crystal & space group & system & observed & theory & remark & result \\
\hline
VHfSi$_2$O$_7$ & #5 & - & - & GGA-PBEsol & - & largest spin moment on one atom 2.284 μB \\
manganese metasilicate & #148 & under biaxial strain of +0.8% in the (0001) plane & - & r²SCAN & - & largest spin moment on one atom 4.271 μB; energy relative to the unstrained cell 1.805 meV/atom; mean in-plane stress, positive in tension 3.792 GPa \\
MnPdPt2O6 & Cmmm & - & - & HSE & not the ground state & largest spin moment on one atom 4.484 μB; energy of mixing from MnPt3O6 and MnPd3O6 in the Cmmm structure -59.77 meV/atom \\
HgMn$_4$STe$_4$ & #160 & in the Mg$_4$HgSTe$_4$ lattice & - & HSE12 & - & largest spin moment on one atom 4.732 μB \\
CuAgF$_6$ & #148 & under biaxial strain of +2.4% in the (11-20) plane & - & r²SCAN+D4 & - & largest spin moment on one atom 1.062 μB; energy relative to the unstrained cell 4.461 meV/atom; mean in-plane stress, positive in tension 2.417 GPa \\
Mn$_2$Cd$_3$SeTe$_4$ & #119 & in the Cd$_3$Zn$_2$SeTe$_4$ lattice & - & r²SCAN+rVV10 & - & largest spin moment on one atom 4.481 μB \\
VF$_2$Cl$_2$ & #13 & 1.5 GPa & - & HSE06+D3(BJ) & - & largest spin moment on one atom 0.985 μB \\
AgMn2AlO4 & I-42m & - & - & mBEEF & not the ground state & largest spin moment on one atom 4.521 μB \\
CoPtF6 & R-3 & - & - & HSE & - & largest spin moment on one atom 2.741 μB \\
RuAg$_2$Br$_6$ & #148 & - & - & PBE0 & - & largest spin moment on one atom 1.301 μB \\
PrOF & #129 & - & - & MS-B86bl & - & largest spin moment on one atom 1.883 μB \\
MoCs$_2$F$_5$ & #123 & - & - & r²SCAN+SOC & not the ground state & largest spin moment on one atom 2.553 μB; largest orbital moment on one atom, in size 0.058 μB \\
AlCdCrF$_6$ & #149 & - & - & DD-RSH-CAM & - & largest spin moment on one atom 2.932 μB \\
tetragonal molybdenum dioxide & - & - & - & HSE & doubtful: differences from other cells or methods may come from unequal k-meshes, smearings or other settings & largest spin moment on one atom 1.354 μB \\
AlMnF$_5$ & #71 & under biaxial strain of +2.4% in the (100) plane, other dimensions fixed & unstrained AlMnF5 (phase not stated): ordered moment = 4.05 μB (for Mn, 1.2 K) & DD-r²SCANH & - & largest spin moment on one atom 4.523 μB \\
nickel stannate & #161 & - & - & LDA & not the ground state & largest spin moment on one atom 1.515 μB \\